## CoRh4CuGa2 (P4/mmm)
r²SCAN results
net magnetic moment μ: 0.46 μB per atom

## Mg4AuBi (Pmc21)
r²SCAN results
lightness (L*): 83
CIELAB a*: -1
b*: -2
C* (CIELAB color): 3

## Co4IrGa5 (P4/mmm)
r²SCAN results
D(EF) with spin-orbit interaction: 0.28 per eV per atom

## LiTa2SbO8 (Cmmm)
r²SCAN results
mean Bader basin volume V_Bader of Li: 3.1 Å3
mean Bader basin volume V_Bader of Ta: 9.1 Å3
mean Bader basin volume V_Bader of Sb: 8.7 Å3
mean Bader basin volume V_Bader of O: 13.2 Å3